Simulation summary

rev-vdW-DF2 gives the elementary step CH3CHOH* + * → CH3CHO* + H* on Cu(111) a O-H distance in the transition state (breaking bond) of 1.24 Å, a magnitude of the transition state's imaginary frequency (rigid slab) of 1264 cm-1, a net Bader charge on the adsorbate in the transition state of 0.32 e and a zero-point correction to the forward barrier of -0.22 eV. DFT (r2SCAN) gives polar orthorhombic (Pca21) Hf0.5Zr0.5O2 with Y on 6.25% of the cation sites and compensating vacancies on 1.56% of the O sites ((111) film at -1% biaxial strain, one quasi-random Hf15Zr15Y2O63 cell, uniform polarization reversal through the tetragonal structure) (remark: not checked against measurements) an energy of the reversed state relative to the start, with the dopants left in place of 18.5 meV per formula unit and a spontaneous polarization (half the charge switched along c) of 49.0 μC/cm². r2SCAN on HSE06 geometries gives the H_i–Vac_Si complex in low quartz (SiO2) (0 charge state, S = 1/2, symmetry close to C1) a net spin on all the H atoms of 0.00 electrons, a net spin on all the O atoms of 1.00 electrons and a net spin on all the Si atoms of 0.00 electrons. r2SCAN-D4//ωB97X-D3(BJ) predicts that the process GaFI2(g) + e⁻ → GaI2(g) + F⁺(g) + 2e⁻ (remark: not checked against measurements) has a thermochemical threshold energy at 0 K of 22.51 eV. DLPNO-CCSD(T)/CBS//B3LYP-D4 plus ωB97M-V/SMD solvation gives the aqueous cleavage of the Si-O bond of Si(OH)2F-OSiH3 (a cluster model of SiO2) by water (helped by H3PO4) (3 further explicit waters, etchant at 1 mol/L, associative path) (remark: this method missed its lab check; a structure keeps a stray imaginary mode) a Gibbs energy of the third intermediate relative to the separated reactants (adduct, 25 °C) of 55.8 kJ/mol. HISS gives Ni_Hf in baddeleyite-type HfO2 (spin-polarized, total moment 1 μB at charge state +1 and 2 μB at charge state 0) (remark: the same atoms are lower as another defect; the spin is unsure; such values missed their lab check) a vertical emission energy if radiative (electron capture at charge +1) of 4.46 eV. r2SCAN+rVV10//rev-vdW-DF2 predicts that the reaction Ti(NH3)Cl4* → Ti(HCl)(NH2)Cl3* on N/Ti-terminated TiN(100) (remark: this method puts whole depositions too far uphill) has a reaction energy (each species adsorbed separately) of 1.46 eV. r2SCAN+rVV10 gives Ge(100)-p(2×2) + 3.1 HCl/nm², adsorbed on the bare buckled-dimer surface (periodic surface cell, 1.28 nm² in area) a mean Bader charge (added Cl bonded to 1 Ge) of -0.55 e and a mean Cl-Ge bond length (added Cl bonded to 1 Ge) of 2.177 Å.